CuErO₈W₂ [P2/c, No. 13] / r2SCAN meta-GGA / particle flatness (Wulff model): 1.15 / fraction of the Wulff shape covered by the predominant {hkl} family: 32 % / surface energy weighted by Wulff facet area fractions: 0.64 J/m2
B₃CrMn₂O₉ [C2/c, No. 15] / HSE06 hybrid DFT (remark: the magnetic order is undecided) / net magnetization: 0.00 μB per atom
GeLa₁₇ScSi₁₈Zn₁₇ [Pmm2, No. 25] / r2SCAN meta-GGA / shear elastic modulus: 61 GPa / Young's modulus E: 148 GPa
Cu₃Hf₅In₃Pb₂Pt₂ [Cm, No. 8], neutral vacancy on the Cu sublattice, under copper-rich conditions / r²SCAN+rVV10 / E_f: 2.00 eV